| crystal | symmetry | system | theory | average DOS within approximately ±0.4 eV of the Fermi level [states/eV per atom] |
|---|---|---|---|---|
| Hf3TaNb3C7 | Cm | neutral C vacancy (site 5 of 7), 42-atom cell | GGA-PBEsol | 0.275 |